Simulation summary

Formula, Symmetry, Method, Result
orthorhombic HfSiC₂, No. 25, DFT-LDA, mean density of states in a window of roughly ±0.2 eV centred on EF 0.377 states/eV per atom
monoclinic BiAs₂InSe₂Te₄, No. 6, rev-vdW-DF2, heat of formation -0.12 eV atom⁻¹